Calculated properties

Within DFT (r2SCAN), ordered Cd0.8Mg0.2S0.6Se0.4 (Cm) is found to have an electron effective mass of 0.16 m_e.